At the optB88-vdW//rev-vdW-DF2 level, loss of one H atom from adsorbed CH3CH(CH3)NCCH3 to the surface, forming CH3C(CH3)NCCH3* and H*, on Al-terminated NiAl(100) (remark: not checked against measurements) shows a reaction energy relative to isolated adsorbed species, without coadsorbate interactions of 0.31 eV. At the transition-state theory on HSE06-D3(BJ)//r2SCAN+rVV10 with a CCSD(T) cluster correction level, the etch step (*C)3CF + HF(g) → (*C)2CF2 + *CH (HF breaking the C-C back bond) on F-terminated diamond(111), one F per top-layer C atom (0.88 nm² cell) (remark: r2SCAN+rVV10 missed its lab check on barriers) shows a log10 of the reaction rate per free site in s⁻¹ from the gas phase at 1 Torr and 25 °C of -176.2, a log10 of the reaction rate per free site in s⁻¹ from the gas phase at 1 Torr and 250 °C of -99.6 and a log10 of the reaction rate per free site in s⁻¹ from the gas phase at 1 Torr and 600 °C of -58.7. At the PBE0-D3(BJ)/SMD//B3LYP-D4 with no outer waters level, the aqueous complexation reaction [Rh(H2O)6]³⁺ + SO4²⁻ = [Rh(SO4)(H2O)5]⁺ + H2O (ligand, in any protonation state: sulfate) (remark: the same calculation in ωB97M-V/SMD missed its lab check; the method's mean absolute error on like measurements is 10.0 log units) shows a log K for binding at 25 °C of 21.9. At the harmonic transition-state theory on r2SCAN+rVV10//rev-vdW-DF2 level, the loss of one O atom from adsorbed MoOCl4 to the Mo(110) surface, leaving MoCl4* and O*, at a CO precoverage of 10.7 per nm² (1.12 nm² cell) (remark: the same calculation in rev-vdW-DF2 missed its lab check on clean surfaces' barriers; a pose with a barely broken bond is lower; an adsorbed state may be short-lived; it may split as it lands; the layer rearranges into a higher form than its reference, and a lower one may exist; only an estimate, as no saddle converged) shows a log10 kf(200 °C) in s⁻¹ of 13.0, a log10 kf(300 °C) in s⁻¹ of 13.1 and a log10 kf(400 °C) in s⁻¹ of 13.1. At the r²SCAN level, layered hexagonal AlN co-doped with 8.33 cat% Mg and 8.33 cat% Si, held flat (clamped to the wurtzite phase's (0001) plane at +1% biaxial strain, one quasi-random Al40Mg4Si4N48 cell) (remark: the same calculation in HSE06 missed its lab check) shows a calculated E_gap (counting any defect levels) of 3.82 eV. At the LAK on r2SCAN geometries level, a Zn atom (bonded to 4 O; 3.91 Å from the defect) at an O vacancy (charge +2; the missing O was bonded to 3 In and 1 Zn; nearest metals Zn at 2.1 Å, In at 2.5 Å, In at 2.6 Å, In at 2.8 Å and Zn at 3.1 Å) in amorphous 5:1:3 indium-gallium-zinc oxide (remark: such values missed their lab check; a learned potential made the glass; includes a lasting rearrangement of the glass) shows a ⁶⁷Zn quadrupolar coupling constant C_Q of -22.2 MHz. According to binary-encounter-Bethe (BEB) theory on G0W0 levels//ωB97X-D3(BJ), gaseous SnHF2 (name: difluorohydridotin) (remark: this method missed its lab check) has a maximum total electron-impact ionization cross section of 6.26 Å². According to B3LYP-D4/C-PCM, the third intermediate in the aqueous cleavage of the Si-N bond of SiF2-NH in the ring SiF2NH(SiH2NH) (a cluster model of silicon nitride) by H3PO4 (3 further explicit waters, etchant at 1 mol/L, associative path; at this point: adduct) has a length of the Si–N bond to the leaving group of 2.112 Å, a length of the new Si-O bond of 1.617 Å and an angle subtended at the central atom by the added group and the leaving group of 93 °. At the HSE level, a N vacancy complexed with substitutional Li on the Ga site (V_{N}–Li_{Ga}) in wurtzite GaN (charge 0, spin 1/2, about Cs symmetry, nucleus: Ga with 4 N at 1.93 to 1.99 Å, 5.27 Å from the atom with the most spin, mean of 2 alike) (remark: this charge is never the stable one; rough, as it's sensitive to the k-mesh; the isotropic part lacks core polarization) shows an A_iso(⁶⁹Ga) of 24.9 MHz and a b(⁶⁹Ga) (axial hf term, A∥ = a + 2b) of 1.82 MHz. According to DD-r2SCAN, substitutional Na on the Mg site complexed with substitutional Li on the Mg site (Na_{Mg}–Li_{Mg}) in cubic MgO (Fm-3m) (in its lowest form at each charge) (remark: the supercell may bias an open shell's anisotropy; not checked against measurements) has an algebraically smallest eigenvalue of Pij, the elastic dipole tensor, in the 0 charge state (positive if the crystal expands) of 4.4 eV, a median of the three elastic dipole tensor eigenvalues for the defect with charge 0 (positive when the crystal tends to expand) of 6.5 eV and a P1 in the 0 charge state (elastic dipole principal values ordered P1 ≥ P2 ≥ P3, positive for dilatation of the crystal) of 11.0 eV. At the r²SCAN level, an In atom (neighbours O at 2.08, 2.16, 2.17, 2.22, 2.27 and 2.30 Å; nearest metal Zn at 3.01 Å; 4.14 Å from the defect) at an O vacancy with one H 2.1 Å away (charge 0; as H on metal; the missing O was bonded to 2 In and 1 Zn; the metals nearest to the vacant site are In at 2.1 Å, In at 2.1 Å, Zn at 2.4 Å, Zn at 3.6 Å and Zn at 3.6 Å) in amorphous InGaZnO4 of low density (5.53 g/cm³) (remark: a learned potential made the glass; the structure isn't a minimum in HSE06; it may ionize in a larger cell; this form is never the stable one in HSE06) shows an integrated s spin density within the atom's PAW sphere of 0.005 electrons, a p-electron spin moment of the atom within its PAW sphere of 0.003 electrons and a l = 2 spin population in the atom's PAW augmentation sphere of 0.001 electrons. According to LAK on r2SCAN geometries, an O atom (bonded to 3 In; 2.81 Å from the defect) at an O vacancy holding one H (charge +1; as H on metal; the missing O was bonded to 4 In; nearest metals In at 2.1 Å, In at 2.1 Å, In at 2.4 Å, In at 2.5 Å and In at 3.5 Å) in glassy In2O3 (remark: such values missed their lab check; a learned potential made the glass) has a ¹⁷O quadrupole coupling constant (C_Q) of 4.68 MHz. According to r²SCAN, interstitial N in zinc-blende BP (F-43m) (charge -1) (remark: rough, as an atom is too loosely held to be harmonic) has a radial force constant of the shortest N–B pair of 32.7 eV/Å², a radial force constant of the shortest N–P pair of 40.7 eV/Å², a N–P stretching force constant for the 2nd nearest P atom of 1.2 eV/Å² and a N–B stretching force constant for the 2nd nearest B atom of 2.8 eV/Å². At the r2SCAN on r2SCAN+rVV10 geometries level, a surface P atom (bonded to 3 In, and to Si of the adsorbate; 0.4 Å below the adsorbate-free surface's top heavy atom) beside reacted SiCl4 (split into Cl3Si (on P) and Cl (on In)) on pristine InP(110) (coverage 0.68 per nm²) (remark: other products may be lower) shows a ground-state QTAIM charge of P of -1.18 e and a final-state partial charge on P from Bader analysis, including the charge of the core hole of -1.12 e. At the r²SCAN level, substitutional Ti on the Al site complexed with substitutional Ca on the Al site (Ti_{Al}–Ca_{Al}) in wurtzite AlN (charge 0) shows a Bader charge on a single N atom at 3.6 Å from the defect centre of -2.32 e, a Bader charge on a single Al atom at 3.8 Å from the defect centre of 2.40 e, an Al Bader charge averaged over 2 atoms located 4.1 Å from the center of the defect of 2.40 e, a Bader charge on a single N atom at 4.3 Å from the defect centre of -2.40 e and an Al Bader charge averaged over 2 atoms located 4.4 Å from the center of the defect of 2.40 e. According to HSE, substitutional vanadium on the Ga site in β-Ga2O3 (in its lowest form at each charge) (remark: not checked against measurements) has a lowest eigenvalue of the elastic dipole tensor in charge state +2, with the Fermi level at the VBM (positive for lattice expansion) of 0.3 eV, an elastic dipole tensor, middle principal component, q = +2, EF at VBM, positive if the defect expands the lattice of 2.7 eV and a largest principal value of the elastic dipole tensor in charge state +2 with the Fermi level at the VBM (positive for lattice expansion) of 4.0 eV.